DFT results

When Rh$_\text{Si}$ in tetragonal Ba$_{3}$SiO$_{5}$ (I4/mcm) (sublattice concentration 1/4) is calculated with DFT-LDA, the total magnetic moment per cell is 1 μB and the highest spin magnetic moment among all atomic sites is 0.527 μB.